Simulation summary

near-interface V_O–F defect in the Al2O3/In0.5Ga0.5As(110) stack, distance to interface 1: 0.3 Å, in the a-Al2O3 that adjoins the (110)-oriented top surface of In0.5Ga0.5As there / TASK (remark: one site in one model; one charge is only metastable; the same calculation in HSE06 missed its lab check) / thermodynamic charge transition level ε(+1/0) referenced to the In0.5Ga0.5As valence band maximum 1.01 eV / thermodynamic charge transition level ε(+1/-1) referenced to the In0.5Ga0.5As valence band maximum 1.10 eV / thermodynamic charge transition level ε(0/-1) referenced to the In0.5Ga0.5As valence band maximum 1.19 eV
interstitial H in the near-interface region of a pseudomorphic In0.5Ga0.5As/InP(001) heterostructure, 3.1 Å into In0.5Ga0.5As from interface 1, bonded to 1 As in charge state +1 and to 1 Ga in charge state -1 / hybrid DFT (HSE06) (remark: one site in one model; a metastable level; this method missed its lab check) / thermodynamic charge transition level ε(0/-1) referenced to the In0.5Ga0.5As valence band maximum 0.39 eV / thermodynamic transition level (0/-1), energy below the conduction band edge of In0.5Ga0.5As 0.13 eV / thermodynamic charge transition level ε(0/-1) referenced to the InP valence band maximum 0.85 eV / thermodynamic transition level (0/-1), energy below the conduction band edge of InP 0.47 eV